Simulation summary

wurtzite indium(III) nitride, Si_In, defect charge of +1
functional: r2SCAN
on-site force constant of Si (softest direction): 23.9 eV/Å²
on-site force constant of Si (intermediate direction): 23.9 eV/Å²
on-site force constant of Si (stiffest direction): 24.1 eV/Å²